[r²SCAN] Ge in Fd-3m, ordered alloy with Sn on 1 of 8 Ge sites, neutral Ge7Sn cell of symmetry P-43m, in shear on (111) along [11-2], other stresses relaxed: interatomic distance of the most elongated Ge-Sn neighbor pair at 0% applied shear strain = 2.595 Å, interatomic distance of the most elongated Ge-Sn neighbor pair at 1.4% applied shear strain = 2.598 Å, interatomic distance of the most elongated Ge-Sn neighbor pair at 3.5% applied shear strain = 2.603 Å, interatomic distance of the most elongated Ge-Sn neighbor pair at 7% applied shear strain = 2.611 Å, interatomic distance of the most elongated Ge-Sn neighbor pair at 10.5% applied shear strain = 2.619 Å, interatomic distance of the most elongated Ge-Sn neighbor pair at 14% applied shear strain = 2.628 Å